Calculated properties

| compound | symmetry | functional | bulk modulus (K) [GPa] |
|---|---|---|---|
| Ba3GeO4 | Pmn2_1, No. 31 | r2SCAN | 37 |